Calculated properties

HISS predicts that As2Mo2P (Imm2) (ordered Imm2 structure with 10% unlike-atom pairs) (remark: doubtful: it includes the strain energy of another functional's geometry) has an E_rel (reference: Imm2 ordering, 30% unlike pairs) of 13.15 meV atom⁻¹.